formula  space group  system  method  remark  result
cubic TiSrO3  Pm-3m  Er at the Sr position, using elemental reference phases for the atomic chemical potentials  r²SCAN with HSE06 band edges  the guest's 4f shell is frozen; not checked against measurements  formation energy ΔE_f with the Fermi level at the center of the bandgap -1.69 eV; equilibrium charge state for a mid-gap Fermi level 1 e
Zn3MgSe4  P-43m  Ir at the Mg position, chemically ordered alloy, elemental reservoirs (Δμ_i = 0 for all species)  r²SCAN with HSE06 band edges  not checked against measurements  formation energy ΔE_f with the Fermi level at the center of the bandgap 4.70 eV; equilibrium charge state for a mid-gap Fermi level 0.00 e
luzonite AlGa3As4  P-43m  Mn interstitial defect, chemically ordered alloy, elemental reservoirs (Δμ_i = 0 for all species)  rev-vdW-DF2 with HSE06 band edges  a lower state may be missing; not checked against measurements  formation energy ΔE_f with the Fermi level at the center of the bandgap 2.25 eV; equilibrium charge state for a mid-gap Fermi level 2 e
cubic CdTe  -  Si at the Cd position, using elemental reference phases for the atomic chemical potentials  HSE  not checked against measurements  formation energy ΔE_f with the Fermi level at the center of the bandgap 2.21 eV; equilibrium charge state for a mid-gap Fermi level 2 e; energy of formation for net charge +2 with the electron chemical potential at the VBM 0.63 eV; energy of formation for net charge +1 with the electron chemical potential at the VBM 1.64 eV; energy of formation for net charge 0 with the electron chemical potential at the VBM 2.77 eV
Zn7MgSe8  F-43m  Ge at the Zn position, at the 4b lattice site of an ordered alloy, with 4 selenium neighbours averaging 2.47 Å from the site, atoms exchanged with the pure elemental phases  r²SCAN with HSE06 band edges  not checked against measurements  formation energy ΔE_f with the Fermi level at the center of the bandgap 2.31 eV; equilibrium charge state for a mid-gap Fermi level 1 e
tetragonal TiBaO3  P4mm  Pb at the Ti position, using elemental reference phases for the atomic chemical potentials  HSE  the perfect host is probably unstable at 0 K; a hybrid suits this metal reservoir poorly; not checked against measurements  formation energy ΔE_f with the Fermi level at the center of the bandgap 7.95 eV; equilibrium charge state for a mid-gap Fermi level 0.00 e; energy of formation for net charge 0 with the electron chemical potential at the VBM 7.95 eV; energy of formation for net charge -2 with the electron chemical potential at the VBM 12.93 eV
1T-HfS2  P-3m1  I on S's site, with the pure elements as reservoirs  rev-vdW-DF2 with HSE06 band edges  not converged with the cell's size; not checked against measurements  formation energy ΔE_f with the Fermi level at the center of the bandgap 0.57 eV; equilibrium charge state for a mid-gap Fermi level 1 e
ZrSiO4  I4_1/amd  Ti at the Si position, using elemental reference phases for the atomic chemical potentials  HSE  a hybrid suits this metal reservoir poorly; not checked against measurements  formation energy ΔE_f with the Fermi level at the center of the bandgap -0.02 eV; equilibrium charge state for a mid-gap Fermi level 0.00 e; energy of formation for net charge +2 with the electron chemical potential at the VBM -0.32 eV; energy of formation for net charge 0 with the electron chemical potential at the VBM -0.02 eV; energy of formation for net charge -1 with the electron chemical potential at the VBM 5.38 eV
AlGa3P4  P-43m  Pt at the Al position, chemically ordered alloy, elemental reservoirs (Δμ_i = 0 for all species)  r²SCAN with HSE06 band edges  a lower state may be missing; not checked against measurements  formation energy ΔE_f with the Fermi level at the center of the bandgap 2.27 eV; equilibrium charge state for a mid-gap Fermi level -1 e
Al7BN8  Cm  Pb at the B position, chemically ordered alloy, elemental reservoirs (Δμ_i = 0 for all species)  rev-vdW-DF2 with HSE06 band edges  not converged with the cell's size; not checked against measurements  formation energy ΔE_f with the Fermi level at the center of the bandgap 3.77 eV; equilibrium charge state for a mid-gap Fermi level 1 e
ferroelectric LiNbO3  R3c  Co on Nb's site, with the pure elements as reservoirs  rev-vdW-DF2 with HSE06 band edges  not checked against measurements  formation energy ΔE_f with the Fermi level at the center of the bandgap 7.94 eV; equilibrium charge state for a mid-gap Fermi level -2 e
AlGa7As8  F-43m  Mn interstitial defect, chemically ordered alloy, elemental reservoirs (Δμ_i = 0 for all species)  HSE  a lower state may be missing; a hybrid suits this metal reservoir poorly; not checked against measurements  formation energy ΔE_f with the Fermi level at the center of the bandgap 1.07 eV; equilibrium charge state for a mid-gap Fermi level 2 e; energy of formation for net charge +2 with the electron chemical potential at the VBM -0.41 eV; energy of formation for net charge +1 with the electron chemical potential at the VBM 0.71 eV
cubic La2O3  Ia-3  Sn at the La position, site 8a, first shell 6 × O at 2.45 Å on average, μ_i = μ_i(elemental)  HSE  a hybrid suits this metal reservoir poorly; not checked against measurements  formation energy ΔE_f with the Fermi level at the center of the bandgap 5.37 eV; equilibrium charge state for a mid-gap Fermi level 1 e; energy of formation for net charge +1 with the electron chemical potential at the VBM 2.90 eV; energy of formation for net charge -1 with the electron chemical potential at the VBM 9.34 eV; energy of formation for net charge -3 with the electron chemical potential at the VBM 18.49 eV
Ge4Se3S  P-1  P at the S position, chemically ordered alloy, elemental reservoirs (Δμ_i = 0 for all species)  HSE  not checked against measurements  formation energy ΔE_f with the Fermi level at the center of the bandgap 0.89 eV; equilibrium charge state for a mid-gap Fermi level -1 e; energy of formation for net charge 0 with the electron chemical potential at the VBM 1.44 eV; energy of formation for net charge -1 with the electron chemical potential at the VBM 1.62 eV
alpha-quartz GeO2  P3121  interstitial Ag, with the pure elements as reservoirs  HSE  a lower state may be missing; not checked against measurements  formation energy ΔE_f with the Fermi level at the center of the bandgap 1.05 eV; equilibrium charge state for a mid-gap Fermi level 1 e; energy of formation for net charge +2 with the electron chemical potential at the VBM -2.64 eV; energy of formation for net charge +1 with the electron chemical potential at the VBM -1.74 eV; energy of formation for net charge 0 with the electron chemical potential at the VBM 3.72 eV
MgZnSe2  P-4m2  Bi on Mg's site, an ordered alloy, with the pure elements as reservoirs  rev-vdW-DF2 with HSE06 band edges  not checked against measurements  formation energy ΔE_f with the Fermi level at the center of the bandgap 2.98 eV; equilibrium charge state for a mid-gap Fermi level 1 e
rhombohedral Sb2Te3  -  Sr at the Sb position, using elemental reference phases for the atomic chemical potentials  rev-vdW-DF2 with HSE06 band edges  an unsure finite-size correction; not checked against measurements  formation energy ΔE_f with the Fermi level at the center of the bandgap -2.88 eV; equilibrium charge state for a mid-gap Fermi level -1 e
trigonal YOF  -  Cr interstitial defect, using elemental reference phases for the atomic chemical potentials  r²SCAN with HSE06 band edges  a lower state may be missing; not checked against measurements  formation energy ΔE_f with the Fermi level at the center of the bandgap 3.02 eV; equilibrium charge state for a mid-gap Fermi level 2 e
CdMg3Te4  P-43m  W interstitial defect, chemically ordered alloy, elemental reservoirs (Δμ_i = 0 for all species)  rev-vdW-DF2 with HSE06 band edges  a lower state may be missing; not checked against measurements  formation energy ΔE_f with the Fermi level at the center of the bandgap 5.60 eV; equilibrium charge state for a mid-gap Fermi level 1 e
Zn4SeS3  P-43m  Be on Zn's site, an ordered alloy, with the pure elements as reservoirs  HSE  not checked against measurements  formation energy ΔE_f with the Fermi level at the center of the bandgap -0.23 eV; equilibrium charge state for a mid-gap Fermi level 0.00 e; energy of formation for net charge 0 with the electron chemical potential at the VBM -0.23 eV
Ge4SeS3  P-1  Gd at the Ge position, ordered alloy phase, 2i site with 3 S in the first coordination shell, ⟨d⟩ = 2.44 Å, atoms exchanged with pure-element reservoirs  r²SCAN+rVV10 with HSE06 band edges  not converged with the cell's size; the guest's 4f shell is frozen; not checked against measurements  formation energy ΔE_f with the Fermi level at the center of the bandgap -4.00 eV; equilibrium charge state for a mid-gap Fermi level 1 e
ZnMgO2  Pmc2_1  W at the Mg position, chemically ordered alloy, elemental reservoirs (Δμ_i = 0 for all species)  HSE  a hybrid suits this metal reservoir poorly; not checked against measurements  formation energy ΔE_f with the Fermi level at the center of the bandgap 3.17 eV; equilibrium charge state for a mid-gap Fermi level 2 e; energy of formation for net charge +4 with the electron chemical potential at the VBM -3.97 eV; energy of formation for net charge +3 with the electron chemical potential at the VBM -2.60 eV; energy of formation for net charge +2 with the electron chemical potential at the VBM -0.69 eV; energy of formation for net charge +1 with the electron chemical potential at the VBM 2.90 eV
alpha-AlF3  R-3c  Br at the F position, using elemental reference phases for the atomic chemical potentials  rev-vdW-DF2 with HSE06 band edges  not checked against measurements  formation energy ΔE_f with the Fermi level at the center of the bandgap 5.66 eV; equilibrium charge state for a mid-gap Fermi level 0.00 e
w-InN  -  Bi at the In position, using elemental reference phases for the atomic chemical potentials  rev-vdW-DF2 with HSE06 band edges  an unsure finite-size correction; not checked against measurements  formation energy ΔE_f with the Fermi level at the center of the bandgap 0.54 eV; equilibrium charge state for a mid-gap Fermi level 2 e
fluorite CaF2  -  Cr interstitial defect, using elemental reference phases for the atomic chemical potentials  r²SCAN with HSE06 band edges  a lower state may be missing; an unsure finite-size correction; not checked against measurements  formation energy ΔE_f with the Fermi level at the center of the bandgap 2.02 eV; equilibrium charge state for a mid-gap Fermi level 2 e
Al2SbAs  P-4m2  S on Sb's site, an ordered alloy, with the pure elements as reservoirs  HSE  not checked against measurements  formation energy ΔE_f with the Fermi level at the center of the bandgap -1.06 eV; equilibrium charge state for a mid-gap Fermi level 1 e; energy of formation for net charge +1 with the electron chemical potential at the VBM -1.73 eV
InAl3As4  P-43m  interstitial Mo, an ordered alloy, with the pure elements as reservoirs  r²SCAN with HSE06 band edges  a lower state may be missing; not checked against measurements  formation energy ΔE_f with the Fermi level at the center of the bandgap 3.36 eV; equilibrium charge state for a mid-gap Fermi level 0.00 e
SnZn2O4  P4_122  Cu interstitial defect, using elemental reference phases for the atomic chemical potentials  HSE  a lower state may be missing; not checked against measurements  formation energy ΔE_f with the Fermi level at the center of the bandgap 1.12 eV; equilibrium charge state for a mid-gap Fermi level 2 e; energy of formation for net charge +2 with the electron chemical potential at the VBM -2.19 eV; energy of formation for net charge +1 with the electron chemical potential at the VBM -0.30 eV
BiSbTe3  P2/m  Nb at the Bi position, chemically ordered alloy, elemental reservoirs (Δμ_i = 0 for all species)  HSE  an unsure finite-size correction; a hybrid suits this metal reservoir poorly; not checked against measurements  formation energy ΔE_f with the Fermi level at the center of the bandgap -0.08 eV; equilibrium charge state for a mid-gap Fermi level 0.00 e; energy of formation for net charge +2 with the electron chemical potential at the VBM -0.49 eV; energy of formation for net charge +1 with the electron chemical potential at the VBM -0.36 eV; energy of formation for net charge 0 with the electron chemical potential at the VBM -0.08 eV; energy of formation for net charge -1 with the electron chemical potential at the VBM 0.44 eV
Al3GaP4  P-43m  Mo interstitial defect, chemically ordered alloy, elemental reservoirs (Δμ_i = 0 for all species)  r²SCAN with HSE06 band edges  a lower state may be missing; not checked against measurements  formation energy ΔE_f with the Fermi level at the center of the bandgap 2.99 eV; equilibrium charge state for a mid-gap Fermi level 1 e
α-Ga2O3  R-3c  Be on Ga's site, with the pure elements as reservoirs  r²SCAN with HSE06 band edges  not checked against measurements  formation energy ΔE_f with the Fermi level at the center of the bandgap 0.47 eV; equilibrium charge state for a mid-gap Fermi level -1 e
orthorhombic Sb2S3  -  Mo at the Sb position, Wyckoff position 4c, 5-fold coordinated by S, mean distance 2.70 Å, elemental reservoirs  rev-vdW-DF2 with HSE06 band edges  not checked against measurements  formation energy ΔE_f with the Fermi level at the center of the bandgap 0.55 eV; equilibrium charge state for a mid-gap Fermi level 1 e